First-principles data

LAK on r2SCAN geometries predicts that a Zn atom (bonded to 4 O; 3.14 Å from the defect) at interstitial H (charge -1; as a hydroxyl; nearest metals Zn at 2.5 Å, Ga at 2.7 Å, Zn at 2.7 Å, In at 2.8 Å and Zn at 2.8 Å) in amorphous InGaZnO4 (remark: such values missed their lab check; a learned potential made the glass; metals trap two of the electrons, and in HSE06 such forms are almost never as stable as charge +1; includes a lasting rearrangement of the glass) has a ⁶⁷Zn quadrupole coupling constant (C_Q) of 19.8 MHz.